DFT results

An ordered monolayer of the thiol C2H6S (R-SH → RS* + H*, R = ethyl, H* on a surface anion) on pristine (0001) face of the α polymorph of Al2O3 (5.11 molecules per square nanometre, with 1 in the computational cell) was studied in optB88-vdW on rev-vdW-DF2 geometries (remark: not checked against measurements), where its reaction energy per molecule relative to the uncoated surface and gas-phase molecules (negative = favorable) equals -1.68 eV.
An ordered monolayer of the thiol C12H23F3S (R-SH → RS* + H*, R = 12,12,12-trifluorododecyl, H* on a surface anion) on unmodified HfO2(-111) in the monoclinic phase (2.29 molecules per square nanometre, with 1 in the computational cell) was studied in r2SCAN+rVV10 on rev-vdW-DF2 geometries (remark: not checked against measurements), where its reaction energy per molecule relative to the uncoated surface and gas-phase molecules (negative = favorable) equals -2.82 eV.
An ordered monolayer of the carboxylic acid C13H26O2 (R-COOH → RCOO* + ½ H2, R = dodecyl) on bare Co(0001) (5.44 molecules per nm², 2 per cell) was studied in optB88-vdW on rev-vdW-DF2 geometries (remark: not checked against measurements), where its reaction energy per molecule relative to the uncoated surface and gas-phase molecules (negative = favorable) equals -2.47 eV.
An ordered monolayer of the carboxylic acid C5H10O2 (R-COOH → RCOO* + ½ H2, R = butyl) on unfunctionalized TiN(100) (4.48 molecules per square nanometre, with 2 in the computational cell) was studied in r2SCAN+rVV10 on rev-vdW-DF2 geometries (remark: not checked against measurements), where its reaction energy per molecule relative to the uncoated surface and gas-phase molecules (negative = favorable) equals -2.82 eV and its work function of the surface without the monolayer equals 2.79 eV.
An ordered monolayer of the thiol C8H18S (R-SH → RS* + ½ H2, R = octyl) on clean Pt(111) single-crystal surface (3.75 molecules per square nanometre, with 1 in the computational cell) was studied in optB88-vdW on rev-vdW-DF2 geometries (remark: not checked against measurements), where its reaction energy per molecule relative to the uncoated surface and gas-phase molecules (negative = favorable) equals -2.38 eV.
An ordered monolayer of the sulfonic acid C8H18O3S (R-SO3H → RSO3* + ½ H2, R = octyl) on bare Ru(0001) (4.54 molecules per nm², 2 per cell) was studied in rev-vdW-DF2 (remark: not checked against measurements), where its reaction energy per molecule relative to the uncoated surface and gas-phase molecules (negative = favorable) equals -2.40 eV, its areal reaction energy ΔE/A (uncoated surface and gas as reference, ΔE < 0 favorable) equals -10.9 eV/nm² and its work function of the surface without the monolayer equals 5.34 eV.
Within r2SCAN+rVV10 on rev-vdW-DF2 geometries, an ordered monolayer of the thiol C12H26S (R-SH → RS* + ½ H2, R = dodecyl) on bare Ag(111) (3.97 molecules per nm², 2 per cell) (remark: not checked against measurements; without the metal adatoms that real thiolates bind) is found to have a reaction energy per molecule relative to the uncoated surface and gas-phase molecules (negative = favorable) of -1.82 eV.
Within rev-vdW-DF2, an ordered monolayer of the amine C4H11N (R-NH2 → RNH2*, R = butyl) on unfunctionalized Cu2O(111) (4.84 molecules per square nanometre, with 3 in the computational cell) (remark: not checked against measurements; a non-stoichiometric surface may be more stable; not every molecule is bonded to the surface; includes a rearrangement of the surface) is found to have a reaction energy per molecule relative to the uncoated surface and gas-phase molecules (negative = favorable) of -1.54 eV and an areal reaction energy ΔE/A (uncoated surface and gas as reference, ΔE < 0 favorable) of -7.5 eV/nm².